Computed values

Task: estimate the HISS result for Mo8Ta [I4/mmm].
Answer: average DOS within approximately ±0.2 eV of the Fermi level 0.373 states/eV per atom